DFT results

TaRhNiCu(100) (I-4m2), 5.7 Å thick | HSE | computed bandgap: 0.0 eV
Y3Ag2Al(110) (P4/mmm), 7.5 Å thick | r²SCAN | γ_surf: 1.2 J m⁻²
ordered Hf1.5Zr0.5Mn (P4/mmm), neutral Zr vacancy, 24-atom supercell | r²SCAN (remark: doubtful) | net spin magnetic moment per cell: 16.19 μ_B
BaUSi2O8 (Cmcm) | HSE | computed widest band gap in the vicinity of the Fermi level: 4.676 eV | computed highest occupied to lowest unoccupied eigenvalue gap: 4.676 eV
PdGeTe (P2_13), neutral antisite Te on the Ge sublattice, 24-atom supercell, referenced to the pure elements | GGA-PBEsol | formation energy: 0.1 eV
ordered Rb1.5K0.5ZnSn (Pm) | r²SCAN | ΔHf: -0.2 eV/atom
rutile iridium oxide, Pd on the Ir site, 1/8 substitution | BLYP | electronic density of states near the Fermi level (within about 0.4 eV): 0.531 states/eV per atom
Sc4Ni4Ga3Si (P2/m) | GGA-PBEsol | electronic density of states near the Fermi level (within about 0.4 eV): 0.739 states/eV per atom | Hill-averaged shear modulus GH: 72.55 GPa | isotropic Young's modulus in the Voigt–Reuss–Hill (VRH) scheme: 184.3 GPa | maximum phonon frequency at Γ (simulation cell): 374.5 cm⁻¹ | energy relative to the composition-weighted average of ScNiGa and ScNiSi in their Imma forms: 0.925 meV/atom | ν (Hill average): 0.270
pyrite-type rhodium dioxide(110), 10.2 Å thick | GGA-PBEsol | workfunction: 5.6 eV
CoAl5 (P-3m1) | r²SCAN | net magnetization: 0.1 μB/atom
Au3InSb2(100) (I4/mmm), 7.9 Å thick | r²SCAN (remark: doubtful) | electronic density of states near the Fermi level (within about 0.2 eV): 0.563 states/eV per atom
Hf2CN4(10-11) (P-3m1), 11.3 Å thick | vdW-DF-C09 | IP: 5.6 eV
Pb7S2Se3Te2 (P-1), Bi on the Se site (site 1 of 2), 1/6 substitution | HSE | substitution energy: 2.2 eV
Ca3Pd2As4 (C2/m) | rev-vdW-DF2 (remark: doubtful) | electronic density of states near the Fermi level (within about 0.4 eV): 0.342 states/eV per atom
Li2RaGeTeSe3 (Cm) | PBE0-1/3 | computed bandgap: 3.2 eV
La10ZnAgPb6 (P-31m) | HISS | computed bandgap: 0.0 eV